Computed values

Calculations on HfZrOsSn2 (I4mm) with r²SCAN yield a crystallographic density Dx of 10.56 g/cm^3, an energy above the convex hull of competing phases of 303 meV atom⁻¹, a cohesive energy (E_coh) of 5.59 eV atom⁻¹ and a density of states at the Fermi energy of 0.66 per eV per atom.
Calculations on Y7CdF23 (yttrium cadmium fluoride) (Pm, #6) with r²SCAN yield a crystallographic density Dx of 5.02 g/cm^3, an energy above the convex hull of competing phases of 40 meV atom⁻¹ and a cohesive energy (E_coh) of 5.87 eV atom⁻¹.
Calculations on KBa2VO5 (potassium barium vanadium oxide) (I4/mcm, #140) with r²SCAN yield a crystallographic density Dx of 4.66 g/cm^3, an energy above the convex hull of competing phases of 58 meV atom⁻¹ and a cohesive energy (E_coh) of 5.44 eV atom⁻¹.
With r²SCAN, we obtain for Ti3C2O2 (R-3m) a crystallographic density Dx of 4.37 g/cm^3, a cohesive energy (E_coh) of 6.87 eV atom⁻¹ and a density of states at the Fermi energy of 0.105 per eV per atom.
Calculations on PdV2O6 (palladium vanadium oxide) (P-1, #2) with r2SCAN+U+rVV10 yield a crystallographic density Dx of 4.06 g/cm^3 and an energy above the convex hull of competing phases of 88 meV atom⁻¹.
Calculations on Sc3Ti3N5 (scandium titanium nitride) (C2/m, #12) with GGA-PBEsol yield a crystallographic density Dx of 4.73 g/cm^3, an energy above the convex hull of competing phases of 19 meV atom⁻¹ and a density of states at the Fermi energy of 0.34 per eV per atom.
With r²SCAN, we obtain for AlPtPdHf2Sb (R3m, #160) a crystallographic density Dx of 10.98 g/cm^3, an energy above the convex hull of competing phases of -27 meV atom⁻¹ and a cohesive energy (E_coh) of 5.76 eV atom⁻¹.
With r2SCANh, we obtain for Ca15MgSe16O48 (P1, #1) a crystallographic density Dx of 3.95 g/cm^3 and an energy above the convex hull of competing phases of 8 meV atom⁻¹.
With r2SCAN+D4, we obtain for Sc2SeSCl2 (P2/c, #13) a crystallographic density Dx of 3.13 g/cm^3 and an energy above the convex hull of competing phases of 9 meV atom⁻¹.
With r²SCAN, we obtain for intermetallic Ni2Pt3 (P-1, #2) a crystallographic density Dx of 17.03 g/cm^3, an energy above the convex hull of competing phases of 40 meV atom⁻¹, a cohesive energy (E_coh) of 5.36 eV atom⁻¹ and a density of states at the Fermi energy of 0.83 per eV per atom.
With r²SCAN, we obtain for intermetallic Pd3Cu21Ag2Au10 (P4/mmm, #123) a crystallographic density Dx of 12.82 g/cm^3, an energy above the convex hull of competing phases of 18 meV atom⁻¹, a cohesive energy (E_coh) of 3.78 eV atom⁻¹ and a density of states at the Fermi energy of 0.25 per eV per atom.
Calculations on intermetallic Co2Ni2Pt5 (P4/mmm, #123) with r²SCAN yield a crystallographic density Dx of 16.48 g/cm^3, an energy above the convex hull of competing phases of 14 meV atom⁻¹, a cohesive energy (E_coh) of 5.37 eV atom⁻¹ and a density of states at the Fermi energy of 0.81 per eV per atom.
Calculations on CuIr15O36 (copper iridium oxide) (P2/m, #10) with r²SCAN yield a crystallographic density Dx of 10.26 g/cm^3, an energy above the convex hull of competing phases of 75 meV atom⁻¹, a cohesive energy (E_coh) of 4.88 eV atom⁻¹ and a density of states at the Fermi energy of 0.37 per eV per atom.
Calculations on Sc2GeTe (R-3m, #166) with r²SCAN yield a crystallographic density Dx of 5.15 g/cm^3, an energy above the convex hull of competing phases of 20 meV atom⁻¹, a cohesive energy (E_coh) of 4.73 eV atom⁻¹ and a density of states at the Fermi energy of 0.13 per eV per atom.
With r²SCAN, we obtain for BaLaCuTe3 (barium lanthanum copper telluride) (Pnma, #62) a crystallographic density Dx of 5.88 g/cm^3, an energy above the convex hull of competing phases of -18 meV atom⁻¹ and a cohesive energy (E_coh) of 4.31 eV atom⁻¹.
With r2SCAN+rVV10, we obtain for W2TeSe3 (P63/mmc, #194) a crystallographic density Dx of 9.18 g/cm^3, an energy above the convex hull of competing phases of 19 meV atom⁻¹ and a cohesive energy (E_coh) of 5.01 eV atom⁻¹.
With r²SCAN, we obtain for Zn36SiSe35 (P31m, #157) a crystallographic density Dx of 5.22 g/cm^3, an energy above the convex hull of competing phases of 37 meV atom⁻¹, a cohesive energy (E_coh) of 2.82 eV atom⁻¹ and a density of states at the Fermi energy of 0.00 per eV per atom.
Calculations on intermetallic FeCo2Ni2 (P4/mmm, #123) with r²SCAN yield a crystallographic density Dx of 8.90 g/cm^3, an energy above the convex hull of competing phases of 30 meV atom⁻¹, a cohesive energy (E_coh) of 4.76 eV atom⁻¹ and a density of states at the Fermi energy of 0.54 per eV per atom.
Calculations on Cu2ReCl6 (copper rhenium chloride) (C2/c, #15) with r²SCAN yield a crystallographic density Dx of 4.36 g/cm^3, an energy above the convex hull of competing phases of 34 meV atom⁻¹ and a cohesive energy (E_coh) of 3.32 eV atom⁻¹.
With r²SCAN, we obtain for AlGeAsO6 (Pmn21) a crystallographic density Dx of 5.44 g/cm^3, an energy above the convex hull of competing phases of 32 meV atom⁻¹ and a cohesive energy (E_coh) of 5.07 eV atom⁻¹.
Calculations on spinel In2CdSe4 with r²SCAN yield a crystallographic density Dx of 5.84 g/cm^3, an energy above the convex hull of competing phases of 19 meV atom⁻¹ and a cohesive energy (E_coh) of 3.00 eV atom⁻¹. Experiment gives In2CdSe4 (P-42m) a density of 5.54 g/cm³ (direct experimental density, not x-ray).
With r²SCAN, we obtain for MgY2B4O10 (P21/c, #14) a crystallographic density Dx of 4.38 g/cm^3, an energy above the convex hull of competing phases of 3 meV atom⁻¹ and a cohesive energy (E_coh) of 6.84 eV atom⁻¹.
With r2SCAN+rVV10, we obtain for Si4B2O11 (P-1) a crystallographic density Dx of 2.02 g/cm^3, an energy above the convex hull of competing phases of 78 meV atom⁻¹ and a cohesive energy (E_coh) of 6.56 eV atom⁻¹.
Calculations on Tl2O (thallium oxide) (Immm, #71) with r²SCAN yield a crystallographic density Dx of 8.48 g/cm^3, an energy above the convex hull of competing phases of 164 meV atom⁻¹ and a cohesive energy (E_coh) of 2.82 eV atom⁻¹. In the lab, Tl2O (R-3m) shows a cohesive energy of 2.69 eV per atom (heats of formation). In the lab, Tl2O (rhombohedral, R-3m) shows a density of 10.36 g/cm³.
Calculations on Mg3Fe8Cr(SO4)8F8 (P-1) with r2SCAN+U yield a crystallographic density Dx of 3.37 g/cm^3.
Calculations on PbLaMgTaO6 (R3) with r²SCAN yield a crystallographic density Dx of 8.34 g/cm^3, an energy above the convex hull of competing phases of 17 meV atom⁻¹ and a cohesive energy (E_coh) of 6.29 eV atom⁻¹.
Calculations on LaAlF6 (R-3) with r²SCAN yield a crystallographic density Dx of 5.11 g/cm^3, an energy above the convex hull of competing phases of 40 meV atom⁻¹ and a cohesive energy (E_coh) of 5.75 eV atom⁻¹.
Calculations on FeCrO5P (Pnnm, #58) with r2SCAN+U yield a crystallographic density Dx of 3.72 g/cm^3 and an energy above the convex hull of competing phases of 52 meV atom⁻¹.
Calculations on intermetallic Ti6Re2Os3Hg5 (P4/mmm, #123) with r2SCAN+rVV10 yield a crystallographic density Dx of 13.34 g/cm^3, a cohesive energy (E_coh) of 5.10 eV atom⁻¹ and a density of states at the Fermi energy of 0.341 per eV per atom.
With r²SCAN, we obtain for Ba4CaPt2In (I4/mcm) a crystallographic density Dx of 6.16 g/cm^3, an energy above the convex hull of competing phases of 38 meV atom⁻¹, a cohesive energy (E_coh) of 3.67 eV atom⁻¹ and a density of states at the Fermi energy of 0.59 per eV per atom.
Calculations on CaFe2Ni3 (P6/mmm) with r²SCAN yield a crystallographic density Dx of 6.39 g/cm^3, an energy above the convex hull of competing phases of 31 meV atom⁻¹, a cohesive energy (E_coh) of 4.31 eV atom⁻¹ and a density of states at the Fermi energy of 0.37 per eV per atom.
With r2SCAN+rVV10, we obtain for BiPb2NaSe2S2 (R-3m, #166) a crystallographic density Dx of 6.77 g/cm^3, an energy above the convex hull of competing phases of 20 meV atom⁻¹ and a cohesive energy (E_coh) of 3.44 eV atom⁻¹.